First-principles data

Compound; Space group; System; Method; Remark; Result
beta-SiC; -; vacant Si site; hybrid DFT (HSE06); "v_Si(+1) can rearrange into a lower defect; v_Si can rearrange into a lower defect"; total magnetisation (charge state +1) 1 Bohr magnetons
tetragonal Bi₂MgO₆; P4₂/mnm; Sn-on-Bi substitution, atomic chemical potentials pinned by the products of host decomposition; r²SCAN with HSE06 band edges; further charges may be stable; "ΔEf(q = +1) with the Fermi energy at the VBM 2.13 eV; ΔEf(q = 0) with the Fermi energy at the VBM 1.72 eV; ΔEf(q = -1) with the Fermi energy at the VBM 2.23 eV"
alpha-SrAl₂O₄; -; Cl-on-O substitution, lattice site 2a (0.34 0.5 0.33), growth environment most favourable for its incorporation; r²SCAN with HSE06 band edges; -; E_form (EF at midgap) 1.18 eV
pyrochlore Y₂Ti₂O₇ (100) surface; Fd3̄m; terminated by a half layer of Y₂Ti₂ over O; DFT (r2SCAN); -; γ_surf 1.83 J/m^2
white tin (Sn); -; dilute Ti solute; DFT (r2SCAN); it replaces Sn; "heat of solution with respect to the pure elemental solute 0.70 eV; ΔV -8.6 Å³ per solute atom; strongest impurity–vacancy binding energy (vacancy on a neighbouring site) -0.17 eV"
beta-Si₃N₄; -; Ir-on-Si substitution; r²SCAN with HSE06 band edges; -; "charge-state transition level (2−/−) referenced to the VBM 4.06 eV; charge-state transition level (2−/−) under the CBM 1.71 eV; charge-state transition level (3−/2−) referenced to the VBM 4.34 eV; charge-state transition level (3−/2−) under the CBM 1.42 eV"
orthorhombic BiRhO₃ (011) surface; Pnma; terminated by a half layer of Rh over O and Bi, from the bulk band edges; hybrid DFT (HSE06); -; EA 3.19 eV
ferroelectric LiTaO3; R3c; Hf on Li's site; r²SCAN with HSE06 band edges; further charges may be stable; "charge-state transition level (2+/3+) referenced to the VBM 4.86 eV; charge-state transition level (2+/3+) under the CBM 0.52 eV"
zinc-blende BeS; F-43m; N on S's site; r²SCAN with HSE06 band edges; further charges may be stable; "charge-state transition level (−/0) referenced to the VBM 0.61 eV; charge-state transition level (−/0) under the CBM 3.48 eV"
monoclinic MnGeTe₄; P2/m; -; r²SCAN+rVV10; -; calculated Eg (1L) 0.00 eV
B1 YN; -; Si-on-N substitution; DD-RSH-CAM; -; "charge-state transition level (+/2+) referenced to the VBM 0.37 eV; charge-state transition level (+/2+) under the CBM 0.72 eV; charge-state transition level (0/+) referenced to the VBM 0.70 eV; charge-state transition level (0/+) under the CBM 0.39 eV; charge-state transition level (−/0) referenced to the VBM 1.01 eV; charge-state transition level (−/0) under the CBM 0.08 eV"
tetragonal Nb₄FeP (110) surface; P4/mcc; terminated by 0.5 Nb (out of 2 Nb) over Nb; DFT (r2SCAN); -; work function Φ 3.11 eV